DFT results

ZrGeSi4N8 in I-4 / PET-OMat-S (machine-learned potential) / lowest optical phonon frequency at Γ (imaginary shown as negative): 84.77 cm⁻¹
Li6LaYAs4 in P2/m, #10 / SevenNet-0+D3(BJ) (machine-learned potential) / lowest optical phonon frequency at Γ (imaginary shown as negative): 77.35 cm⁻¹
Ru3Ni in P-6m2, #187, biaxially strained by +3% in the (0001) plane, cell otherwise fixed / DFT-PBE / lowest optical phonon frequency at Γ (imaginary shown as negative): 118.7 cm⁻¹
full-Heusler TiRu2Al / DFT (LDA) / lowest optical phonon frequency at Γ (imaginary shown as negative): 195.8 cm⁻¹
wurtzite gallium arsenide / PET-OMAD-S+D3(BJ) (machine-learned potential) / lowest optical phonon frequency at Γ (imaginary shown as negative): 46.88 cm⁻¹
zinc selenide (ZnSe), (001) biaxial strain, ε = -3% / DFT-PBE / lowest optical phonon frequency at Γ (imaginary shown as negative): 202.7 cm⁻¹
ordered CdS0.5Se0.5 in P3m1, #156, +1.5% [0001] uniaxial strain / Stillinger-Weber (force field) / lowest optical phonon frequency at Γ (imaginary shown as negative): 84.12 cm⁻¹
NbCo2Al in P4/mmm, #123 / AM05 / lowest optical phonon frequency at Γ (imaginary shown as negative): 170.6 cm⁻¹
half-Heusler TiPtGe in F-43m, +2.4% uniaxial strain along [001] / LAK / lowest optical phonon frequency at Γ (imaginary shown as negative): 194.9 cm⁻¹
C15 CaPd2 in Fd-3m, at 1.5 GPa / DFT-PBE / lowest optical phonon frequency at Γ (imaginary shown as negative): 64.82 cm⁻¹
ordered In0.8Ga0.2Bi in R3m, #160 / PET-MAD-S 1.6 (machine-learned potential) / lowest optical phonon frequency at Γ (imaginary shown as negative): 20.74 cm⁻¹
ordered In0.5Ga0.5N in P3m1, #156, (0001) biaxial strain, ε = -1.5% / GFN1-xTB (tight binding) / lowest optical phonon frequency at Γ (imaginary shown as negative): 78.75 cm⁻¹
LuAlZr2O7 in Imma, #74 / DFT-PBEsol / lowest optical phonon frequency at Γ (imaginary shown as negative): -276.8 cm⁻¹
Mg3Hf2O7 in Cmc21 / MACE-MPA-0 (machine-learned potential) / lowest optical phonon frequency at Γ (imaginary shown as negative): -66.99 cm⁻¹
In2GaAlN4 in Cm / DFT-PBE / lowest optical phonon frequency at Γ (imaginary shown as negative): 104.7 cm⁻¹
Bi2O2Se in R-3m / PBE+D3 / lowest optical phonon frequency at Γ (imaginary shown as negative): 38.46 cm⁻¹